[r2SCAN] AlGa3BAs5 [Imm2, No. 44]: bulk elastic modulus = 82 GPa